First-principles data

compound & space group & case & functional & remark & result & lab value \\
\hline
Ti(CH3NCH2)(N(CH3)2) adsorbed on Al-terminated Al3Ti(110) & - & - & RPBE//rev-vdW-DF2 & the same calculation in rev-vdW-DF2 missed its lab check; the program warned about an electronic state & ΔE$_{form}$ (ref. Ti(s), CH$_{4}$(g), NH$_{3}$(g), H$_{2}$(g)) 3.59 eV & - \\
Sc-substituted GaN in the rocksalt structure (Sc cation-site fraction 58.3%) & - & stress-free, one quasi-random Sc28Ga20N48 cell & LDA & the same calculation in HSE06 missed its lab check & computed E$_{gap}$ (counting any defect levels) 0.95 eV & - \\
C & Fd-3m & carbon interstitial (C$_\text{i}$), charge -1, spin 1/2, about C2v symmetry, nucleus: C with 4 C at 1.50 to 1.55 Å, 3.53 Å from the atom with the most spin, mean of 4 alike & r2SCAN on HSE06 geometries & in a test radical the isotropic part was over 25% off the all-electron value & isotropic ¹³C hyperfine coupling constant 13.1 MHz; ¹³C anisotropic hyperfine parameter b (A∥ = a + 2b) 1.30 MHz & - \\
4-atom platinum nucleus on clean TiN(111) (Ti-terminated) & - & unreacted with the surface & GGA-PBEsol & the same calculation in r2SCAN+rVV10 missed its lab check; includes a change of the slab's own moment; a larger cell may hold a lower, longer shape; the slab's magnetism may be an artefact & energy of the heaped or upright form less the flat-lying form 2.92 eV & - \\
isolated neutral Ga–Bi atom pair & - & lowest electronic state found, spin-unrestricted & scalar-relativistic r2SCAN & - & expectation value of S² at a separation of 2.4 Å 2.02 & - \\
isolated Ru adatom on Ru(0001) with 0.25 ML of Ag substituted into the surface layer & - & - & GGA-PBEsol & not checked against measurements; the added element's arrangement is assumed & hopping barrier along the easiest diffusion direction 1.982 eV; adatom–surface atom exchange barrier, E$_{ex}$ 2.210 eV & - \\
the gas-phase reaction Si(CH3)3(OCH3) + B(OH)(OSiH3)2 → Si(CH3)3(OB(OSiH3)2) + CH3OH & - & second reactant: a molecular model of boron's hydroxyl; surface modeled: silica & PW6B95-D3(BJ)//ωB97X-D3(BJ) & not checked against measurements & enthalpy barrier at 298 K with respect to the free reactants on the singlet potential energy surface 106.5 kJ mol⁻¹ & - \\
free-standing (001) slab of tetragonal (P42/nmc) Hf$_{0.5}$Zr$_{0.5}$O$_{2}$ with 6 cation layers & - & indexed on a 3.6 × 3.6 × 5.2 Å cell, Hf and Zr in alternate planes, with 1 × (O replaced by NH) on each face per 26 Å² cell & r2SCAN+rVV10 & the same calculation in HSE06 missed its lab check; sensitive to the arrangement of H; the k-mesh can miss a band edge & ionization energy from the bulk VBM averaged over both surfaces 7.22 eV & - \\
bcc Mo(110) / D019 Al3Y(0001) junction & - & listed from the bottom up, matched at 20:4 surface cells, strained by up to 2.4%, each crystal's close-packed rows turned from the last one's by 24° & LAK + Landauer transport & the same calculation in r2SCAN missed its lab check on sharp joins of pure metals; an idealized interface & RA 2.08 fΩ m²; mean probability of electron backscattering into the lower Mo for incidence from that side 74.2 %; mean electron reflection probability for incidence from the upper Al$_{3}$Y 46.9 %; Landauer G/A 0.2916 ×10¹⁵ S/m² & - \\
bare Cu(111) & - & reaction phenol → OPh* + H* (by O-H scission), 0.88 nm² cell & optB88-vdW//r2SCAN+rVV10 & not checked against measurements & E(adsorbed products) − E(separated reactants) -0.45 eV & - \\
gas-phase dissociative ionization e⁻ + Si(NMe2)3(OEt) → Si(NMe2)2(OEt)⁺ + NMe2 + 2 e⁻ & - & - & r2SCAN-D4//ωB97X-D3(BJ) & not checked against measurements & thermochemical threshold at 0 K 9.23 eV & - \\
reaction step from Al(CH$_{3}$)$_{3}$* and MoO$_{2}$F$_{2}$* to Al(CH$_{3}$)$_{3}$F* and MoO$_{2}$F* on the Mo(110) facet & - & - & rev-vdW-DF2 & this method puts whole depositions too far uphill & ΔE of reaction with adsorbates at infinite separation -0.10 eV & - \\
Ga$_{6}$Y & P4/nbm & - & r²SCAN & - & cell length a 5.932 Å; cell length c 7.504 Å & a = 5.947, c = 7.549 Å (Ga6Pu type) \\
AlHI* dissociation to AlI* + H* on the Al$_{3}$Sc(111) surface exposing both Al and Sc & - & - & harmonic transition-state theory on r2SCAN+rVV10//rev-vdW-DF2 & the same calculation in rev-vdW-DF2 missed its lab check on barriers; no saddle, as the path falls straight to the products & decadic logarithm of the forward rate coefficient in s⁻¹ at 200 °C 10.0; decadic logarithm of the forward rate coefficient in s⁻¹ at 300 °C 10.5; decadic logarithm of the forward rate coefficient in s⁻¹ at 400 °C 10.9; lg(k$_{rev}$/s⁻¹) at 300 °C, site-normalised, unit coverages 7.8 & - \\
reaction Ni(iPr-dad)2* → Ni(CH3CH(CH3)NCHCHNC(CH3)CH3)(iPr-dad)* + H* on Ni/Si-terminated NiSi(111) precovered with 13.0 Si per nm² & - & 1.54 nm² cell, iPr-dad: 1,4-diisopropyl-1,4-diazabutadiene & optB88-vdW//rev-vdW-DF2 & the same calculation in rev-vdW-DF2 missed its lab check on clean surfaces' barriers; the surface itself rearranges; the search may have missed a lower arrangement of the layer & reverse E$_{a}$ relative to isolated adsorbed products 2.42 eV & - \\
an O vacancy near the interface of HfO2/SiO2 on Si0.75Ge0.25(001) strained to Si & - & 2.6 Å into the amorphous SiO2 from interface 1, the upper (001) face of Si0.75Ge0.25 against SiO2, total charge 0, reaction: among the atoms of Si-Si + H2, a step that breaks H-H and forms Hf-O, Si-H and Si-H & r2SCAN + harmonic transition-state theory & one path at one site in one model; a more direct path may be much lower; only H's modes are counted; no tunnelling; not checked against measurements & KIE (k$_{H}$/k$_{D}$) of the reverse reaction at 125 °C 2.5; KIE (k$_{H}$/k$_{D}$) of the reverse reaction at 400 °C 1.8 & - \\
COD overlayer on Rh(111) & - & 1.01 nm² cell, cod: 1,5-cyclooctadiene & RPBE//rev-vdW-DF2 & not checked against measurements & mean energy of adsorption per adsorbed species at 1.0 nm⁻² (more negative = stronger binding, zero = unbound) 0.05 eV; mean energy of adsorption per adsorbed species at 2.0 nm⁻² (more negative = stronger binding, zero = unbound) 0.23 eV; mean energy of adsorption per adsorbed species at 3.0 nm⁻² (more negative = stronger binding, zero = unbound) 0.45 eV & - \\
orthorhombic Hf$_{0.5}$Zr$_{0.5}$O$_{2}$(100)/amorphous SiO$_{2}$ stack & - & Zr atom (bonded to 7 O at 2.03 to 2.26 Å; 6.3 Å into the orthorhombic Hf0.5Zr0.5O2 from the interface) in a stack & r2SCAN ΔSCF on HSE06 geometries & atoms' shifts narrowly missed their lab check; one small model of the interface; the alloy is an ordered stand-in & Zr 3d BE shift (vs. mean line inside orthorhombic Hf$_{0.5}$Zr$_{0.5}$O$_{2}$) 0.07 eV & - \\
amorphous Al$_{2}$O$_{3}$ with an amorphous HfO$_{2}$ overlayer & - & O vacancy (charge -2; 0.5 Å into the amorphous Al2O3 from the interface; nearest its centre are Al at 1.5 Å, Hf at 2.1 Å and Al at 2.3 Å) in a stack & PBEsol on HSE06 geometries & atoms' shifts narrowly missed their lab check; one small model of the interface & change in initial-state O 1s binding energy caused by the defect at one atom 2.9 Å from its centre -0.50 eV; change in initial-state O 1s binding energy caused by the defect at one atom 3.1 Å from its centre -0.34 eV; defect-induced ΔE$_{B}$(O 1s) (initial state, one atom 3.2 Å from the defect center, 3rd highest of 3 distinct values there) -0.67 eV; initial-state contribution to the defect-induced O 1s binding-energy shift ΔE$_{B}$ of an individual atom 3.2 Å from the defect center (algebraically 2nd highest of 3 distinct shifts at that distance) -0.53 eV; defect-induced O 1s core-level binding energy shift (initial-state approximation, single atom at 3.2 Å from the defect centre, highest-valued of 3 groups there) -0.31 eV; change in initial-state O 1s binding energy caused by the defect at one atom 3.3 Å from its centre -0.08 eV & - \\
3C-SiC & F-43m & Au on C's site, charge +3 & r²SCAN & - & direction-independent on-site spring constant k of gold 17.2 eV/Å² & - \\
β-Si$_{3}$N$_{4}$ & P6$_{3}$/m & hydrogen–oxygen defect pair (H$_\text{i}$–O$_\text{i}$), net spin 1 μB at charge -2 and 0 μB at charge -3, in a metastable form at charge -3 & DD-r2SCAN & one charge is never the lowest (negative U); the pair isn't bound at some charges & generalised configuration coordinate offset ΔQ between the -2 and -3 charge states 2.64 amu^½ Å; largest single-atom relaxation between charge states -2 and -3 0.26 Å & - \\
gaseous FeI2(CO)⁻ & - & quartet, anion of: carbonyldiiodoiron & ωB97X-D3(BJ) & - & Fe–I distance (center to ligand) 2.590 Å; Fe–C distance 1.821 Å; C-Fe-I bond angle 116 deg; iodine–iron–iodine angle 128 deg & - \\
amorphous 4:2:3 indium-gallium-zinc oxide & - & O atom (bonded to 3 In at 2.09 to 2.12 Å), defect-free, quenched sample 1 & r²SCAN & such values missed their lab check; a learned potential made the glass; the sign means little, as η is near 1 & C_Q(¹⁷O) -4.11 MHz; quadrupole asymmetry parameter η 0.96 & - \\
amorphous In-Ga-Zn oxide (In:Ga:Zn = 5:1:3) & - & O atom (bonded to 2 In, 1 Ga and 1 Zn; 3.46 Å from the defect) at interstitial H (charge -1; as a hydroxyl; nearest metals Zn at 2.4 Å, Zn at 2.5 Å, In at 2.5 Å, In at 2.9 Å and In at 3.3 Å) & r²SCAN & not checked against measurements; a learned potential made the glass; it may ionize in a larger cell; metals trap two of the electrons, and in HSE06 such forms are almost never as stable as charge +1; includes a lasting rearrangement of the glass; without the cell's charged background, about 0.2 eV higher per unit of positive charge; with the core hole its sign may differ & initial-state chemical shift of the O 1s binding energy from its mean in the defect-free film 0.35 eV; initial-state oxygen 1s core-electron binding energy minus that of the same atom without the defect 0.16 eV & - \\
AlEt3 adsorbed on dried amorphous SiO2, with strained, exposed Si and 1.4 free OH per nm² & - & coverage 0.69 per nm², intact & r2SCAN+rVV10 & one small patch, and a learned potential made the glass; the surface is metastable, as it has a lower form; at best metastable, as a reacted form is lower in r2SCAN+rVV10 & net Bader charge of the adsorbate 0.04 e; adsorption-induced vacuum level shift 0.27 eV & - \\
Ir/1T-HfSe$_{2}$ monolayer with one upper-face Se monovacancy (one Ir atom, no substrate) & - & - & r2SCAN+rVV10 & this method missed its lab check & E$_{sheet}$ + E$_{free}$ atom − E$_{sheet}$+atom at the most stable site 7.31 eV; adsorption energy at the most stable site relative to bulk Ir, negative if more stable than the bulk 0.27 eV; energy relative to an adatom on the pristine sheet at its deepest site -2.43 eV & - \\
H/Si(110) & - & neutral In atom on Si's site, 1.25 nm² cell & HSE06-D3(BJ)//r2SCAN+rVV10 & its electronic state is in doubt; its k-points omit Γ, so the gap may be too wide & computed gap of the thin slab with its surface states (with In in the sixth atomic layer) 0.19 eV; highest occupied level of the slab (with In in the sixth atomic layer, relative to vacuum) -5.09 eV; lowest unoccupied level of the slab (with In in the sixth atomic layer, relative to vacuum) -4.90 eV & - \\
monoclinic HfO$_{2}$ & - & aluminum–hydrogen defect pair (Al$_\text{Hf}$–H$_\text{i}$), net spin 1 μB at charge -1 and 0 μB at charge -2, in a metastable form at charge -2 & HSE06 + one-dimensional multiphonon theory & one charge is never the lowest (negative U); a lower electronic state was found; one charge would lose its carrier to a band; depends on the cell's size; such values missed their lab check badly, and real capture can be far faster & σ$_{n}$(T = 300 K) for direct multiphonon capture of an electron at a defect of charge -1 8.5e-20 cm²; σ$_{n}$(T = 150 K) for direct multiphonon capture of an electron at a defect of charge -1 6.5e-23 cm²; σ$_{n}$(T = 450 K) for direct multiphonon capture of an electron at a defect of charge -1 1.6e-18 cm²; direct multiphonon rate coefficient for electron capture at T = 300 K into the defect with initial charge q = -1 7.9e-13 cm³/s; thermal activation energy of σ$_{n}$ near 300 K, electron capture at q = -1 0.21 eV & - \\
the reaction Mo((CH3)3CN)2(CH3NCH2)(N(CH3)2)* → Mo((CH3)3CN)2(N(CH3)2)* + CH3NCH2* on Si-terminated tetragonal MoSi2(112) & - & - & rev-vdW-DF2 & this method puts whole depositions too far uphill & ΔE of reaction with adsorbates at infinite separation -1.23 eV & - \\
the gas-phase dissociation WFCl5 → WFCl4 + Cl & - & - & B2GP-PLYP-D3(BJ)//ωB97X-D3(BJ) & not checked against measurements & bond dissociation energy D_0 2.40 eV & - \\
InP & F-43m & in biaxial tension in (111), equal strains in the plane, free along its normal & r²SCAN & - & length of the most stretched In–P bond at 0% biaxial strain 2.558 Å; length of the most stretched In–P bond at 0.8% biaxial strain 2.570 Å; length of the most stretched In–P bond at 2% biaxial strain 2.589 Å; length of the most stretched In–P bond at 4% biaxial strain 2.623 Å; length of the most stretched In–P bond at 6% biaxial strain 2.661 Å; length of the most stretched In–P bond at 8% biaxial strain 2.700 Å & - \\
Al$_{2}$O$_{3}$ (amorphous) & - & one Ne atom, at one cell's bottleneck, in a ring of 4 Al and 4 O atoms, centred 1.62 Å from the nearest atom of the undisturbed glass, closest contact Ne to O 2.19 Å & rev-vdW-DF2 on r2SCAN+rVV10 geometries & not checked against measurements; a learned potential made the glass; bonds of the glass change & permeation energy barrier ΔE$_{perm}$ (top of the easiest pathway through the glass, with the free gas as zero) 3.09 eV; diffusion barrier (highest point on the lowest-barrier path through the glass, relative to the lowest-energy site) 2.71 eV & - \\